DFT-r2SCAN gives a (100) film of Rb2CdF2Cl2 (about 9 Å thick (on the ordered crystal's own axes)) a calculated energy band gap of 4.45 eV.
As measured, B2O3 (amorphous) has an optical gap of 7.2 eV. DFT-r2SCAN gives β-boron oxide (space group Cmc21, orthorhombic) a calculated energy band gap of 9.31 eV.
DFT-HSE06 predicts that orthorhombic CsTe (space group Pbam, orthorhombic) has a calculated energy band gap of 1.85 eV.
WC gives tetragonal MgYPd5AsP (space group P4mm, tetragonal) a calculated energy band gap of 0.00 eV.
DFT-r2SCAN gives Ga4N3As (space group Cm) a calculated energy band gap of 0.00 eV.
HSEsol predicts that cubic Na2LiRhH6 (space group Fm-3m, cubic) has a calculated energy band gap of 4.15 eV.
HISS gives the (100) surface plane of tetragonal ordered In0.4Al0.6Sb (space group I-4m2, tetragonal) (6.7 Å slab) a calculated energy band gap of 0.66 eV.
DFT-r2SCAN predicts that the (110) surface plane of tetragonal indium arsenate (space group I41/amd, tetragonal) (9.7 Å slab) has a calculated energy band gap of 2.48 eV.